At the r2SCAN+U level, Bi2MgMnO6 in R3 shows a K0 of 114 GPa.
According to r2SCAN meta-GGA, Co2Pt2GeSi in P4mm has a K0 of 207 GPa.